La2Ti2O7 (space group C2/m), electrons
functional: r2SCAN with spin–orbit coupling
Seebeck coefficient at 600 K (doping 1e+18 per cm³): -802 μV/K
Seebeck coefficient at 600 K (doping 1e+19 per cm³): -604 μV/K
Seebeck coefficient at 600 K (doping 1e+20 per cm³): -406 μV/K
Seebeck coefficient at 600 K (doping 1e+21 per cm³): -208 μV/K

r-BN (space group R3m, #160), hole carriers
functional: HSE06 with spin–orbit coupling
Seebeck coefficient at 600 K (doping 1e+18 per cm³): 755 μV/K
Seebeck coefficient at 600 K (doping 1e+19 per cm³): 557 μV/K
Seebeck coefficient at 600 K (doping 1e+20 per cm³): 359 μV/K
Seebeck coefficient at 600 K (doping 1e+21 per cm³): 163 μV/K

MgCd₂S₃ (space group Cmc2₁, #36), electrons in the conduction band
functional: HSE06 with spin–orbit coupling
Seebeck coefficient at 600 K (doping 1e+18 per cm³): -391 μV/K
Seebeck coefficient at 600 K (doping 1e+19 per cm³): -202 μV/K
Seebeck coefficient at 600 K (doping 1e+20 per cm³): -66 μV/K

Sn₂IF₃ (space group Cmcm, #63), electrons in the conduction band
functional: r2SCAN with spin–orbit coupling
Seebeck coefficient at 600 K (doping 1e+18 per cm³): -675 μV/K
Seebeck coefficient at 600 K (doping 1e+19 per cm³): -477 μV/K
Seebeck coefficient at 600 K (doping 1e+20 per cm³): -284 μV/K
Seebeck coefficient at 600 K (doping 1e+21 per cm³): -115 μV/K

MgSn₂F₆ (space group P2₁/c, #14), electrons in the conduction band
functional: r2SCAN with spin–orbit coupling
Seebeck coefficient at 600 K (doping 1e+18 per cm³): -662 μV/K
Seebeck coefficient at 600 K (doping 1e+19 per cm³): -464 μV/K
Seebeck coefficient at 600 K (doping 1e+20 per cm³): -271 μV/K
Seebeck coefficient at 600 K (doping 1e+21 per cm³): -106 μV/K

trigonal K₂GeF₆, hole carriers
functional: r2SCAN with spin–orbit coupling
remark: The holes are so heavy that they may hop rather than move in bands, which the calculation assumes
Seebeck coefficient at 600 K (doping 1e+18 per cm³): 921 μV/K
Seebeck coefficient at 600 K (doping 1e+19 per cm³): 723 μV/K
Seebeck coefficient at 600 K (doping 1e+20 per cm³): 524 μV/K
Seebeck coefficient at 600 K (doping 1e+21 per cm³): 325 μV/K

AlF₃ (space group Im3̄, #204), hole carriers
functional: r2SCAN with spin–orbit coupling
remark: The holes are so heavy that they may hop rather than move in bands, which the calculation assumes
Seebeck coefficient at 600 K (doping 1e+18 per cm³): 878 μV/K
Seebeck coefficient at 600 K (doping 1e+19 per cm³): 680 μV/K
Seebeck coefficient at 600 K (doping 1e+20 per cm³): 482 μV/K
Seebeck coefficient at 600 K (doping 1e+21 per cm³): 283 μV/K

AgP₃S₆ (space group P2/c, #13), electrons in the conduction band
functional: HSE06 with spin–orbit coupling
Seebeck coefficient at 600 K (doping 1e+18 per cm³): -690 μV/K
Seebeck coefficient at 600 K (doping 1e+19 per cm³): -492 μV/K
Seebeck coefficient at 600 K (doping 1e+20 per cm³): -296 μV/K
Seebeck coefficient at 600 K (doping 1e+21 per cm³): -124 μV/K